DFT results

(0001)-oriented α-Zr surface (space group P6₃/mmc, #194), 12.8 Å film; DFT (PBEsol); surface energy per unit area: 1.76 J/m² [observed: Zr (α (hcp), P63/mmc): mean surface energy 1.9 J/m²]